{"formula": "In-Ga-Zn oxide (amorphous, 5:1:6 metal atomic ratio)", "case": "Zn atom (neighbours O at 1.97, 1.98 and 2.00 Å; H at 1.66 Å; nearest metal Zn at 2.99 Å; 1.66 Å from the defect) at interstitial H (charge -1; as H on metal; nearest metals Zn at 1.7 Å, Zn at 1.7 Å, Ga at 2.8 Å, Zn at 3.0 Å and In at 3.1 Å)", "xc": "r²SCAN ΔSCF", "remark": "not checked against measurements; a learned potential made the glass; usually not the lowest form at this charge; without the cell's charged background, about 0.2 eV higher per unit of positive charge", "zinc 2p core-level binding energy minus its mean value in the film without defects [eV]": 0.11}
{"formula": "the reaction CHNH2* → NH2* + CH* on Pt(111)", "xc": "rev-vdW-DF2", "remark": "this method missed its lab check", "forward barrier Ea,fwd, referenced to the adsorbed reactant [eV]": 1.27}
{"formula": "gas-phase dissociative ionization e⁻ + SnMe(CF3) → SnMe + CF3⁺ + 2 e⁻", "xc": "ωB97M-V//ωB97X-D3(BJ)", "remark": "not checked against measurements", "thermochemical threshold Eth(0 K) [eV]": 11.44}
{"formula": "amorphous Si3N4 with surface densities of 4.3 NH2 and 4.3 NH per nm²", "case": "reaction N-H* + MoO2(acac)2 → N-MoO2(acac)* + Hacac (MoO2(acac)2 = bis(acetylacetonato)dioxomolybdenum) at a full inhibitor layer of acetylacetone (enol) (bound by Hacac + NH2* → C5H7O2* + NH3; 3.4 per nm²), less one molecule per cell,, 1.16 nm² cell", "xc": "HSE06-D3(BJ)//r²SCAN+rVV10", "remark": "not checked against measurements; crowded by its periodic images; its edge-sharing tetrahedra may be unusually reactive; one patch of a glass that a learned potential made; the slab has a lower form", "activation barrier from the adsorbed state [eV]": 2.29}
{"formula": "zincite (ZnO)", "case": "sodium dopant on a zinc site, charge -1, no free-carrier scattering, 1e20 defects/cm³", "xc": "HSE06 (partly with r²SCAN force constants) + T-matrix and Boltzmann transport", "remark": "the same calculation in r2SCAN missed its lab check on dopants that give free carriers; the defect's scattering is probably a little low", "average inverse relaxation time for phonon-defect scattering at 1.5 THz (force-constant change ΔK only) [ns⁻¹]": 1.5, "average inverse relaxation time for phonon-defect scattering at 2 THz (force-constant change ΔK only) [ns⁻¹]": 6.2, "average inverse relaxation time for phonon-defect scattering at 3 THz (force-constant change ΔK only) [ns⁻¹]": 38, "average inverse relaxation time for phonon-defect scattering at 4 THz (force-constant change ΔK only) [ns⁻¹]": 26}
{"formula": "insertion reaction AlCl3 + SiH2 → Al(SiH2Cl)Cl2 in the gas phase", "xc": "PBE0-D3(BJ)//ωB97X-D3(BJ)", "enthalpy of reaction at 298 K [kJ mol⁻¹]": -191.2}
{"formula": "gas-phase dissociative ionization e⁻ + SiI(OMe)2 → Si(OMe)2 + I⁺ + 2 e⁻", "xc": "r²SCAN-D4//ωB97X-D3(BJ)", "remark": "not checked against measurements", "thermochemical threshold Eth(0 K) [eV]": 12.01}
{"formula": "gaseous Si(NH2)2", "case": "name: diamidosilicon", "xc": "binary-encounter-Bethe (BEB) theory on Hartree-Fock orbitals with an ωB97M-V threshold", "remark": "not checked against measurements", "peak value of the total electron ionisation cross-section Q_ion [Å²]": 8.48, "electron energy at the ionization cross section maximum [eV]": 68}
{"formula": "gaseous Ga(OMe)3", "case": "name: trimethoxogallium", "xc": "PBE0-D3(BJ)//ωB97X-D3(BJ)", "remark": "not checked against measurements", "IE_v [eV]": 9.66, "adiabatic ionization energy (AIE) including structural rearrangement of the cation [eV]": 8.77, "electron affinity (adiabatic) [eV]": 0.78, "VDE (anion) [eV]": 1.92}
{"formula": "diamond cubic Si", "case": "hydrogen in an interstitial position, charge 0, spin 1/2, about D3d symmetry", "xc": "r²SCAN on HSE06 geometries", "remark": "this charge is never the stable one; probably depends on the cell's size", "total spin population on the H atoms [electrons]": 0.06, "total spin population on the Si atoms [electrons]": 0.94}
{"formula": "ZrTi2O", "sg": "Cmmm, no. 65", "case": "r2SCAN structure, axes c < a < b", "xc": "r²SCAN with spin–orbit coupling", "product of bulk resistivity and electron mean free path for current along a, with constant mean free path [×10⁻¹⁶ Ω m²]": 11.3, "(ρ₀λ)_b, constant mean free path [×10⁻¹⁶ Ω m²]": 14.1, "ρλ along the c axis at constant λ [×10⁻¹⁶ Ω m²]": 22.8, "ρλ product (constant mean free path, from the direction-averaged conductivity) [×10⁻¹⁶ Ω m²]": 14.7}
{"formula": "Mo_Ni in a-Ni50Zr50", "case": "mean over sites", "xc": "RPBE on r²SCAN geometries", "remark": "the same calculation in r2SCAN missed its lab check; a learned potential made the glass; only 1 site gave a value; sites were chosen for an easy hop of the host's atom", "ΔQ relative to Ni self-diffusion (ΔEm − Eb, vacancy mechanism, Eb > 0 for attraction) [eV]": 0.17}
{"formula": "dissociation of adsorbed CH2OH into adsorbed HCHO and H on Mo(110)", "xc": "harmonic transition-state theory on RPBE//rev-vdW-DF2", "log10 of the rate constant of the forward reaction in s⁻¹ at 200 °C": 7.7, "log10 of the rate constant of the forward reaction in s⁻¹ at 300 °C": 8.6, "log10 of the rate constant of the forward reaction in s⁻¹ at 400 °C": 9.3, "log10(k_rev/s⁻¹) at 300 °C, per site at unit coverages": -1.7}
{"formula": "gas-phase abstraction from AlH(CH3)2 by atomic hydrogen to form AlH(CH2)(CH3) and H2", "xc": "transition-state theory with Eckart tunneling on ωB97M-V//ωB97X-D3(BJ)", "log10 of the high-pressure-limit rate constant (cm³ molecule⁻¹ s⁻¹) at 100 °C": -14.6, "log10 of the high-pressure-limit rate constant (cm³ molecule⁻¹ s⁻¹) at 200 °C": -13.8, "log10 of the high-pressure-limit rate constant (cm³ molecule⁻¹ s⁻¹) at 300 °C": -13.2, "log10 of the high-pressure-limit rate constant (cm³ molecule⁻¹ s⁻¹) at 400 °C": -12.7}
{"formula": "amorphous HfO2 layer contacted on both sides by W(110)", "case": "O atom (bonded to 1 Hf at 2.04 Å and 3 W at 2.09 to 2.16 Å; 1.2 Å outside the electrode's outer plane) in a stack", "xc": "r²SCAN ΔSCF", "remark": "atoms' shifts narrowly missed their lab check; one small model of the interface; the stack has a lower, rebuilt form; the oxide's binding energies are probably too high", "O 1s BE (vs. EF, calibrated to one measured line) [eV]": 531.68}
{"formula": "sapphire (Al2O3)", "case": "sulfur dopant on an oxygen site, neutral, 1e20 defects/cm³, 300 K, relaxation-time approximation", "xc": "r²SCAN + T-matrix and Boltzmann transport", "remark": "this method missed its lab check", "50% accumulation frequency of the lattice thermal conductivity [THz]": 4.3, "phonon mean-free-path threshold below which 50% of heat conduction occurs [nm]": 65}